reactant-complex minimum on the gas-phase potential energy surface for the protolysis MoF₅ + CH₃CH(CH₃)OH → Mo(CH₃CH(CH₃)O)F₄ + HF, doublet spin state | ωB97X-D3(BJ) | H–F distance (bond formed in the reaction) 2.64 Å | H-F Mayer bond order (bond formed by the reaction) 0.00
the reactant complex of the gas-phase protolysis MoF5 + N2H4 → Mo(NH2NH)F4 + HF, doublet | ωB97X-D3(BJ) | H–F distance (bond formed in the reaction) 2.38 Å | H-F Mayer bond order (bond formed by the reaction) 0.00